DFT results

compound	space group	case	theory	remark	result
AgZnInSe₃	Cm	Agᵢ	a hydrogen-like model (on r2SCAN+rVV10's band mass)	a hydrogen-like estimate	defect donor level below the conduction band edge 0.01 eV; ionisation energy of the defect's deepest level with respect to the closer band edge 0.01 eV
Zn₂Ti₃O₈	P6₃mc	Cu_Ti	r2SCAN, against HSE06's band edges	-	defect donor level below the conduction band edge 3.31 eV; acceptor level above the VBM 1.04 eV; ionisation energy of the defect's deepest level with respect to the closer band edge 1.93 eV
Lu₂Mo₄O₁₅	P2₁/c	Agᵢ	r2SCAN, against HSE06's band edges	-	defect donor level below the conduction band edge 0.23 eV; ionisation energy of the defect's deepest level with respect to the closer band edge 1.14 eV
CdAlAsSe	R3m	In_Cd	a hydrogen-like model (on r2SCAN+rVV10's band mass)	a hydrogen-like estimate	defect donor level below the conduction band edge 0.02 eV; ionisation energy of the defect's deepest level with respect to the closer band edge 0.02 eV
SiB3	Imma	interstitial F	r2SCAN, against HSE06's band edges	-	defect donor level below the conduction band edge 0.82 eV; acceptor level above the VBM 1.36 eV; ionisation energy of the defect's deepest level with respect to the closer band edge 0.82 eV
BaMo₃O₁₀	P2₁/c	Zr_Mo	r2SCAN, against HSE06's band edges	-	defect donor level below the conduction band edge 1.82 eV; acceptor level above the VBM 2.01 eV; ionisation energy of the defect's deepest level with respect to the closer band edge 1.82 eV
Ga₇Te₁₀	R32	Ta_Te	r2SCAN+rVV10, against HSE06's band edges	-	defect donor level below the conduction band edge 0.96 eV; acceptor level above the VBM 0.62 eV; ionisation energy of the defect's deepest level with respect to the closer band edge 0.62 eV
Ba7SrTi8O24	I4mm	interstitial Cl	r2SCAN, against HSE06's band edges	-	defect donor level below the conduction band edge 1.69 eV; acceptor level above the VBM 1.62 eV; ionisation energy of the defect's deepest level with respect to the closer band edge 1.62 eV